DFT results

## low-BaSi2O5, H_i
r2SCAN with HSE06 band edges results
ε(+/-) − Ev: 4.40 eV
Ec − ε(+/-): 2.21 eV

## MgCa4Si2N6 (Fddd), V_N, site 16f at 0.12 0.49 0.12
DD-RSH-CAM results
ε(3+/2+) − Ev: 0.77 eV
Ec − ε(3+/2+): 3.47 eV
ε(2+/+) − Ev: 1.08 eV
Ec − ε(2+/+): 3.16 eV
ε(+/0) − Ev: 3.14 eV
Ec − ε(+/0): 1.10 eV

## monoclinic HfO2 (P21/c), Ca on Hf's site next to Ti on Hf's site
PBE0 results
remark: the host may rearrange around Ca_Hf–Ti_Hf(+2); the host may rearrange around Ca_Hf–Ti_Hf(+1)
ε(2+/+) − Ev: 0.63 eV

## ZnY2S4 (Pnma), V_Zn
r2SCAN with HSE06 band edges results
ε(4+/3+) − Ev: 0.11 eV
Ec − ε(4+/3+): 3.27 eV
ε(3+/2+) − Ev: 0.14 eV
Ec − ε(3+/2+): 3.24 eV
ε(2+/-) − Ev: 0.75 eV
Ec − ε(2+/-): 2.63 eV

## Ba2Si5N8 (Pmn21), N vacancy, site 2a at 0 0.8 0.84
HSE results
ε(2+/+) − Ev: 0.49 eV
Ec − ε(2+/+): 3.64 eV
ε(+/0) − Ev: 3.06 eV
Ec − ε(+/0): 1.07 eV
ε(0/-) − Ev: 3.39 eV
Ec − ε(0/-): 0.74 eV

## CdBe2Se3 (Fdd2), Cd vacancy
HSE results
remark: further charges may be stable
ε(2+/0) − Ev: 0.31 eV
Ec − ε(2+/0): 3.04 eV
ε(0/2-) − Ev: 0.95 eV
Ec − ε(0/2-): 2.39 eV

## Rb2In2Te6O16 (P-1), V_O, site 2i at 0.27 0.89 0.15
HSE results
remark: further charges may be stable
ε(2+/+) − Ev: 2.04 eV
Ec − ε(2+/+): 2.27 eV
ε(+/0) − Ev: 2.30 eV
Ec − ε(+/0): 2.01 eV

## hexagonal ZnTe (P63mc), Te_Zn
DD-RSH-CAM results
ε(2+/+) − Ev: 0.23 eV
Ec − ε(2+/+): 2.60 eV
ε(+/0) − Ev: 0.60 eV
Ec − ε(+/0): 2.24 eV
ε(0/-) − Ev: 1.66 eV
Ec − ε(0/-): 1.17 eV

## ScBiO3 (R3c), N_O
HSE results
remark: further charges may be stable
ε(3+/-) − Ev: 1.40 eV
Ec − ε(3+/-): 2.89 eV

## anti-CdCl2-type Cs2O (R-3m), N on O's site
HSE results
ε(2+/0) − Ev: 1.40 eV
Ec − ε(2+/0): 0.86 eV

## GeSiO4 (P3121), P on Si's site
r2SCAN with HSE06 band edges results
ε(+/-) − Ev: 5.44 eV
Ec − ε(+/-): 1.07 eV

## cubic Ti3Zn2O8, Zn_Ti
HSE results
remark: further charges may be stable
ε(0/-) − Ev: 0.71 eV
Ec − ε(0/-): 3.71 eV
ε(-/2-) − Ev: 1.18 eV
Ec − ε(-/2-): 3.23 eV

## alpha-Al2O3 (R-3c), Ca_Al-Cu_i
HSE results
ε(2+/+) − Ev: 1.18 eV
Ec − ε(2+/+): 6.93 eV
ε(+/0) − Ev: 3.11 eV
Ec − ε(+/0): 5.00 eV

## Bi2WO4(TeO3)2 (C2/c), Pb on Bi's site
r2SCAN+rVV10 with HSE06 band edges results
remark: further charges may be stable
ε(+/-) − Ev: 0.86 eV
Ec − ε(+/-): 3.04 eV

## CdZnS2 (Pna21), S vacancy, site 4a at 0.1 0.14 0.61
DD-RSH-CAM results
remark: further charges may be stable
ε(2+/0) − Ev: 1.83 eV
Ec − ε(2+/0): 1.49 eV

## Pt3Mg2O8 (C2/m), Sc_Mg
r2SCAN with HSE06 band edges results
ε(+/0) − Ev: 2.01 eV
Ec − ε(+/0): 1.04 eV
ε(0/-) − Ev: 2.21 eV
Ec − ε(0/-): 0.83 eV

## cubic TiSrO3, Li_Sr
r2SCAN with HSE06 band edges results
remark: The perfect crystal gains by a distortion that a defect or a carrier set off in another calculation, so it is probably unstable at 0 K, and these numbers are for the undistorted form
ε(+/-) − Ev: 0.52 eV
Ec − ε(+/-): 2.82 eV

## AgBaTeF (P4/nmm), V_Te
r2SCAN+rVV10 with HSE06 band edges results
ε(-/2-) − Ev: 2.21 eV
Ec − ε(-/2-): 0.31 eV

## Ca3SeS2 (P-3m1), Ca_i
HSE results
remark: further charges may be stable
ε(2+/+) − Ev: 2.92 eV
Ec − ε(2+/+): 0.19 eV
ε(+/0) − Ev: 3.06 eV
Ec − ε(+/0): 0.05 eV

## cubic diamond (C), Na_i
DD-RSH-CAM results
remark: further charges may be stable
ε(+/0) − Ev: 4.08 eV
Ec − ε(+/0): 1.50 eV

## PtBaCl6 (C2/c), Fe_Pt
r2SCAN+rVV10 with HSE06 band edges results
ε(+/0) − Ev: 0.62 eV
Ec − ε(+/0): 2.48 eV
ε(0/-) − Ev: 1.37 eV
Ec − ε(0/-): 1.73 eV

## Bi2Te3 (C2/m), interstitial Bi
HSE results
remark: further charges may be stable; From another starting structure this defect rearranged the whole cell, so a lower form exists, its energies are upper limits, and its levels may be wrong
ε(3+/+) − Ev: 0.45 eV
Ec − ε(3+/+): 0.09 eV
ε(+/0) − Ev: 0.54 eV
Ec − ε(+/0): 0.00 eV

## CaAl2Si2-type Mg2BaAs2, Al_Mg
r2SCAN+rVV10 with HSE06 band edges results
ε(+/0) − Ev: 1.64 eV
Ec − ε(+/0): 0.03 eV

## Sn2Mg2As3P (C2), V_Sn
HSE results
remark: further charges may be stable
ε(2+/+) − Ev: 0.29 eV
Ec − ε(2+/+): 1.19 eV
ε(+/0) − Ev: 0.34 eV
Ec − ε(+/0): 1.14 eV